{"formula": "Au2Ga", "sg": "Cmc21", "xc": "r²SCAN", "ε″ (interband, 0.5 eV)": 95, "ε″ (interband, 0.75 eV)": 92, "ε″ (interband, 1 eV)": 72, "ε″ (interband, 1.25 eV)": 65, "ε″ (interband, 1.5 eV)": 54, "ε″ (interband, 2 eV)": 30}
{"formula": "CaAuBi2", "sg": "I4/mmm", "xc": "r2SCAN+rVV10", "ε″ (interband, 3 eV)": 10, "ε″ (interband, 5 eV)": 5.9}
{"formula": "AuSn3Te2", "sg": "I4/mmm", "xc": "r2SCAN+rVV10", "ε″ (interband, 0.5 eV)": 53, "ε″ (interband, 0.75 eV)": 43, "ε″ (interband, 1 eV)": 47, "ε″ (interband, 1.25 eV)": 51, "ε″ (interband, 1.5 eV)": 47, "ε″ (interband, 2 eV)": 30}
{"formula": "CoP2", "sg": "Pnnm", "xc": "r²SCAN", "ε″ (interband, 3 eV)": 16, "ε″ (interband, 5 eV)": 14}
{"formula": "Zr2NbZn", "sg": "P4/mmm", "xc": "r²SCAN", "ε″ (interband, 0.5 eV)": 62, "ε″ (interband, 0.75 eV)": 54, "ε″ (interband, 1 eV)": 39, "ε″ (interband, 1.25 eV)": 28, "ε″ (interband, 1.5 eV)": 18, "ε″ (interband, 2 eV)": 18}
{"formula": "Y8GeAs3Te4", "sg": "R-3m", "xc": "r2SCAN+rVV10", "ε″ (interband, 0.5 eV)": 1.3, "ε″ (interband, 0.75 eV)": 0.97, "ε″ (interband, 1 eV)": 0.83, "ε″ (interband, 1.25 eV)": 3.9, "ε″ (interband, 1.5 eV)": 3.4, "ε″ (interband, 2 eV)": 6.3}
{"formula": "BaAlGe", "sg": "P63/mmc", "xc": "r²SCAN", "ε″ (interband, 0.5 eV)": 1.3, "ε″ (interband, 0.75 eV)": 1.8, "ε″ (interband, 1 eV)": 15, "ε″ (interband, 1.25 eV)": 9.0, "ε″ (interband, 1.5 eV)": 5.9, "ε″ (interband, 2 eV)": 14}
{"formula": "Co2PdTe6", "sg": "P-31m", "xc": "r2SCAN+rVV10", "ε″ (interband, 3 eV)": 11, "ε″ (interband, 5 eV)": 5.1}
{"formula": "Y3NiPd", "sg": "C2/m", "xc": "r²SCAN", "ε″ (interband, 3 eV)": 9.4, "ε″ (interband, 5 eV)": 5.7}
{"formula": "La3Ru2In3", "sg": "C2/m", "xc": "r²SCAN", "ε″ (interband, 0.5 eV)": 66, "ε″ (interband, 0.75 eV)": 49, "ε″ (interband, 1 eV)": 33, "ε″ (interband, 1.25 eV)": 27, "ε″ (interband, 1.5 eV)": 22, "ε″ (interband, 2 eV)": 20}
{"formula": "La5Ge3C", "sg": "P63/mcm", "xc": "r²SCAN", "ε″ (interband, 3 eV)": 12, "ε″ (interband, 5 eV)": 11}
{"formula": "YCu4P2", "sg": "P42/mnm", "xc": "r²SCAN", "ε″ (interband, 0.5 eV)": 17, "ε″ (interband, 0.75 eV)": 18, "ε″ (interband, 1 eV)": 11, "ε″ (interband, 1.25 eV)": 11, "ε″ (interband, 1.5 eV)": 16, "ε″ (interband, 2 eV)": 12}
{"formula": "Zr2Co3Si4", "sg": "Cmce", "xc": "r²SCAN", "ε″ (interband, 3 eV)": 13, "ε″ (interband, 5 eV)": 11}
{"formula": "NiGa5", "sg": "I4/mcm", "xc": "r²SCAN", "ε″ (interband, 0.5 eV)": 40, "ε″ (interband, 0.75 eV)": 70, "ε″ (interband, 1 eV)": 61, "ε″ (interband, 1.25 eV)": 57, "ε″ (interband, 1.5 eV)": 66, "ε″ (interband, 2 eV)": 52}
{"formula": "HfCoNiGa", "sg": "F-43m", "xc": "r²SCAN", "ε″ (interband, 0.5 eV)": 8.0, "ε″ (interband, 0.75 eV)": 7.3, "ε″ (interband, 1 eV)": 12, "ε″ (interband, 1.25 eV)": 15, "ε″ (interband, 1.5 eV)": 16, "ε″ (interband, 2 eV)": 32}
{"formula": "HfIn2", "sg": "Cmcm", "xc": "r²SCAN", "ε″ (interband, 3 eV)": 20, "ε″ (interband, 5 eV)": 9.3}